DFT results

Formula, Space group, Case, Functional, Remark, Result
BeGeN2, "Pna2_1, orthorhombic", -, "a model fitted to full electron-phonon transport (PBEsol, on bands fitted to HSE06's, with spin-orbit coupling)", not converged, "maximum p-type power factor (direction-averaged, from a model fitted to full matrix elements) 22 μW/(cm K²)"
FeCo4Ga, "P3m1, trigonal", "double counting: fixed, bands: r2scan, kelvin: 600", "r2SCAN+DMFT at 600 K with a fixed double counting, paramagnetic, with an assumed rate for phonons", -, DMFT resistivity at 600 K 127 uOhm cm; Seebeck coefficient S at T = 600 K from dynamical mean-field theory 2 μV/K
YBiO4, "P4/nbm, tetragonal", -, DFT-r2SCAN, -, average volume per atom 13.1 Å³ per atom
quadruple perovskite YMn3Al4O12, -, -, r2SCAN+U, -, B0 229 GPa
NaErP2S6, "P-1, triclinic", -, "HSE06, without spin-orbit coupling", 4f levels left out, theoretical photodiode Eg 3.57 eV
ordered Mg0.5Cd0.5Se, "Pna2_1, orthorhombic", "temperature: 600, bands: hse06, carriers: electrons, doping: 19", "strained cells' levels (r2SCAN, without spin-orbit coupling)", -, CBM deformation potential E_def 3.4 eV
MgBe2Se3, "Cc, monoclinic", "temperature: 300, grain: 20, mass of: Mg, mass: 112.4", "Boltzmann equation in r2SCAN, with Mg's mass set to 112.4", -, "relative coherence contribution to the lattice thermal conductivity at 300 K (BTE, r2SCAN, one element's mass changed) 1.18 %; four-phonon contribution to the total scattering rate of heat-carrying phonons at 300 K with one element's mass modified (BTE, r2SCAN) 5.7 %; phonon mean free path at 50% cumulative lattice thermal conductivity at 300 K (BTE, r2SCAN, one element's mass changed) 194.4 nm; lattice thermal conductivity along the a axis at 300 K from the Boltzmann transport equation in r2SCAN with the atomic mass of one element changed 10.15 W/mK; b-axis lattice thermal conductivity at 300 K (BTE, r2SCAN) with the atomic mass of one element changed 9.77 W/mK; c-axis lattice thermal conductivity at 300 K from the Boltzmann transport equation in r2SCAN with the atomic mass of one element altered 9.92 W/mK"
Zr3AlO, "Cmcm, orthorhombic", -, DFT-r2SCAN, -, "London magnetic penetration depth of the defect-free crystal (r2SCAN plus any SOC correction) 65 nm; intrinsic coherence length ξ0 (r²SCAN, SOC-corrected where applicable) 885 nm; λ⟨ω²⟩ (r2SCAN, with any SOC correction) 277 meV²; logarithmic average phonon frequency ω_log in r2SCAN, including any spin-orbit correction 20.7 meV; Bc(0 K) 4 mT"
Ba3Sc2WO9, P-3m1, -, DFT-r2SCAN, -, net magnetization 0.00 Bohr magnetons per atom
TbS, "Pm-3m, cubic", "wavelength: 633, thickness: 10", "PBEsol, for the best-conducting or the mean polarisation", above a zero of ε1 at 1.86 eV that is too damped to count, lowest plasmon resonance energy (max-conductivity or avg. polarization) 17.52 eV
Mg2Ge3O8, "C2/m, monoclinic", temperature: 300, DFT-HSE06, -, "κL,c (300 K, BTE, HSE06) 23.98 W/mK"
ScNiGe, Pnma, -, "r2SCAN, from the Fermi surface", -, mean free-carrier plasma frequency ωpl 3.54 eV
Ba3MgO, "Pm-3m, cubic", -, DFT-r2SCAN, -, volumetric mass density 4.28 g/cm^3; crystal binding energy relative to isolated atoms 3.26 eV/atom; electronic density of states at the Fermi level N(EF) 0.44 per eV per atom
(101)-oriented In2TiO5 surface, "Pnma, orthorhombic", -, DFT-r2SCAN, -, ionization potential (IP) 6.65 eV
InGeSe, "R-3m, rhombohedral", -, evGW0, -, theoretical band gap Eg 0.87 eV
LaMg4Ag2, "P4_2/mnm, tetragonal", -, DFT-r2SCAN, -, average volume per atom 22.9 Å³ per atom